DFT results

Compound; System; Functional; Remark; Result
clean Ni(111); ordered monolayer of the alkyne C20H38 (R-C≡CH → RCC* + ½ H2, R = octadecyl); BEEF-vdW on rev-vdW-DF2 geometries; this kind of calculation missed its lab check; most stable coverage by energy per molecule (among 3.85, 4.81 and 5.5) 3.85 molecules/nm²
4H-SiC(0001), with one OH on each top Si atom; ordered monolayer of the aminosilane C14H16F17NSi (O-H* + R-SiMe2(NMe2) → O-SiMe2R* + HNMe2, R = 1H,1H,2H,2H-perfluorodecyl); optB88-vdW on rev-vdW-DF2 geometries; "this kind of calculation missed its lab check; on the hexagonally stacked one of this polytype's two terraces; at one density or more, the reference surface relaxed to a lower form"; most stable coverage by energy per molecule (among 2.04, 2.44 and 3.05) 2.04 molecules/nm²
clean Pt(111); ordered monolayer of the phosphonic acid C6H6F9O3P (R-PO(OH)2 → RPO3H* + ½ H2, R = 1H,1H,2H,2H-perfluorohexyl); rev-vdW-DF2; this kind of calculation missed its lab check; most stable coverage by energy per molecule (among 2.5, 3 and 3.75) 3.00 molecules/nm²
clean Al(111); ordered monolayer of the alkyne C20H38 (R-C≡CH → RCC* + ½ H2, R = octadecyl); optB88-vdW on rev-vdW-DF2 geometries; this kind of calculation missed its lab check; most stable coverage by energy per molecule (among 3.63, 4.15 and 4.84) 4.15 molecules/nm²
pristine (10-10) face of AlN; ordered monolayer of the carboxylic acid C7H6O2 (R-COOH → RCOO* + H*, R = phenyl, H* on a surface anion); rev-vdW-DF2; this kind of calculation missed its lab check; most stable coverage by energy per molecule (among 2.59, 3.24 and 4.32) 3.24 molecules/nm²
bare RuAl(110); ordered monolayer of the phosphonic acid C6H7O3P (R-PO(OH)2 → RPO3H* + ½ H2, R = phenyl); r2SCAN+rVV10 on rev-vdW-DF2 geometries; "this kind of calculation missed its lab check; r2SCAN+rVV10's magnetism here may be an artefact; at one density or more, a ring has leant over, and binds through its carbons"; most favorable packing density by energy per molecule (3.19 or 3.99) 3.19 molecules/nm²
clean Ta(110); ordered monolayer of the amine C8H19N (R-NH2 → RNH2*, R = octyl); rev-vdW-DF2; this kind of calculation missed its lab check; most stable coverage by energy per molecule (among 3.72, 4.35 and 5.21) 3.72 molecules/nm²
pristine (10-10) face of GaN; ordered monolayer of the carboxylic acid C19H38O2 (R-COOH → RCOO* + H*, R = octadecyl, H* on a surface anion); r2SCAN+rVV10 on rev-vdW-DF2 geometries; this kind of calculation missed its lab check; most stable coverage by energy per molecule (among 2.43, 3.04 and 4.06) 3.04 molecules/nm²
bare Ir(111); ordered monolayer of the phosphonic acid C6H7O3P (R-PO(OH)2 → RPO3* + H2, R = phenyl); optB88-vdW on rev-vdW-DF2 geometries; this kind of calculation missed its lab check; most stable coverage by energy per molecule (among 3.93, 4.49 and 5.24) 5.24 molecules/nm²